Within r2SCAN+rVV10, P6/mmm YSi2(10-10) on P4/mbm Mo3B2(100) is found to have an ideal work of separation (W_sep) of 4.18 J/m^2, a shortest interatomic distance across the interface of 2.05 angstrom and a contact potential difference Φ(YSi₂) − Φ(Mo₃B₂) of 0.695 eV. the Mg₂Si (110) [Fm-3m]/CdTe (110) [F-43m] heterojunction was studied in r2SCAN+rVV10 with HSE06 band edges, where its valence band offset (Mg₂Si relative to CdTe) equals 0.740 eV and its conduction band offset (Mg₂Si relative to CdTe) equals -0.0136 eV. Within r2SCAN+rVV10, Fm-3m TiC(100) on P21/c Ba3As14(001) is found to have a shortest interatomic distance across the interface of 1.91 angstrom and an interface dipole barrier of -0.180 eV. Within r2SCAN+rVV10, Al (111) [Fm-3m]/Te₂O₅ (001) [P2₁] (remark: this method failed a lab check: work of separation) is found to have an ideal work of separation (W_sep) of 3.00 J/m^2. Within DFT-r2SCAN, tetragonal Ba₇Bi₃O₂ (space group #139) is found to have a mean atomic volume of 35.6 Å3/atom. NbC on CdTe(001) was studied in r2SCAN with HSE06 band edges (remark: this method failed a lab check: a barrier's change between two contacts on one III–V crystal; this method failed a lab check: a barrier's change between two nitrides or other such compounds on Si or Ge), where its electron Schottky barrier equals 0.182 eV and its hole Schottky barrier equals 1.06 eV. Within DFT-r2SCAN, a TiSi contact on AlP (001) is found to have a specific interface energy γ_i of 0.811 J/m^2. Rh(001) on Sc2Si2O7(110) (thortveitite structure) was studied in r2SCAN+rVV10, where its interfacial spacing d equals 1.85 angstrom. BAs (110) [F-43m]/BaTiO₃ (010) [Amm2], lattice match 2 was studied in r2SCAN+rVV10, where its ideal work of separation (W_sep) equals 1.31 J/m^2, its shortest interatomic distance across the interface equals 1.41 angstrom and its interface dipole barrier equals 1.39 eV. Within r2SCAN+rVV10, Mg(OH)2 on MoSeTe is found to have an E_bind of 14.5 meV/Å², a vdW gap width of 2.72 angstrom and an interfacial dipole step ΔV of -0.173 eV. Within r2SCAN+rVV10, I41/amd LuVO4(110) on P42/mnm SnO2(100), fit 2 is found to have an ideal work of separation (W_sep) of 2.18 J/m^2, a shortest interatomic distance across the interface of 1.91 angstrom and an interface dipole barrier of -0.857 eV. Within r2SCAN+rVV10, In (110) [I4/mmm]/PtGe (101) [Pnma] is found to have an ideal work of separation (W_sep) of 2.01 J/m^2, a shortest interatomic distance across the interface of 2.64 angstrom and a contact potential difference Φ(In) − Φ(PtGe) of -0.846 eV. the Si₃N₄ (10-10) [P31c]/BaTiO₃ (110) [P4mm] heterojunction was studied in r2SCAN+rVV10 with HSE06 band edges, where its valence band offset (Si₃N₄ relative to BaTiO₃) equals 2.16 eV and its conduction band offset (Si₃N₄ relative to BaTiO₃) equals 5.02 eV. HfSeS on MoO3 was studied in r2SCAN+rVV10 with HSE06 band edges (remark: unreliable, as it has next to no gap; this method failed a lab check: barrier for holes), where its valence band offset (MoO₃ relative to HfSeS) equals -2.45 eV. Within r2SCAN+rVV10 with HSE06 band edges, CaH₂ (100) [Pnma] with a NiSi (011) [Pnma] overlayer (remark: this method failed a lab check: a barrier's change between two metals on one substrate) is found to have an electron Schottky barrier of 1.56 eV and a hole Schottky barrier of 2.57 eV. CoPt (100) [P4/mmm]/ZrO₂ (100) [P4₂/nmc] was studied in r2SCAN+rVV10 (remark: this method failed a lab check: work of separation), where its ideal work of separation (W_sep) equals 2.18 J/m^2. Within DFT-r2SCAN, Ti2AlN (space group P63/mmc) is found to have a r2SCAN work of adhesion to Ni(111) of 4.88 J/m^2. Fm-3m Pt(100) on Pnma Nb2C(201) was studied in r2SCAN+rVV10, where its ideal work of separation (W_sep) equals 5.43 J/m^2, its shortest interatomic distance across the interface equals 2.06 angstrom and its contact potential difference Φ(Pt) − Φ(Nb₂C) equals 2.03 eV. Within r2SCAN+rVV10, monolayer SnSb₂Te₄ stacked on monolayer PtTe₂ is found to have an E_bind of 15.5 meV/Å², a vdW gap width of 3.62 angstrom and an interfacial dipole step ΔV of 0.0124 eV. Fm-3m TiN(100) on I-42d AgAlSe2(101) was studied in r2SCAN+rVV10 with HSE06 band edges (remark: this method failed a lab check: a barrier's change between two metals on one substrate), where its electron Schottky barrier equals 0.681 eV and its hole Schottky barrier equals 1.63 eV. Ta (110) [Im-3m]/Ba₃As₂O₈ (01-12) [R-3m] was studied in r2SCAN+rVV10, where its shortest interatomic distance across the interface equals 2.11 angstrom and its interface dipole barrier equals 2.76 eV. Within r2SCAN+rVV10, LuMg (111) [Pm-3m]/MoTe₂ (0001) [P6₃/mmc] (remark: this method failed a lab check: work of separation) is found to have an ideal work of separation (W_sep) of 1.06 J/m^2. the In₀.₃₇₅Ga₀.₆₂₅As/In₀.₃₇₅Al₀.₆₂₅As heterojunction on a (001) In₀.₃₇₅Ga₀.₆₂₅As substrate was studied in HSE06+SOC, where its conduction band offset (In₀.₃₇₅Al₀.₆₂₅As relative to In₀.₃₇₅Ga₀.₆₂₅As) equals 0.664 eV, its valence band offset (In₀.₃₇₅Ga₀.₆₂₅As relative to In₀.₃₇₅Al₀.₆₂₅As) equals 0.324 eV, its calculated band gap of In₀.₃₇₅Ga₀.₆₂₅As equals 0.743 eV and its calculated band gap of In₀.₃₇₅Al₀.₆₂₅As equals 1.73 eV. Nb₄AlC₃ (0001) [P6₃/mmc]/CuI (111)A [F-43m] was studied in r2SCAN+rVV10, where its shortest interatomic distance across the interface equals 2.65 angstrom and its interface dipole barrier equals 0.688 eV.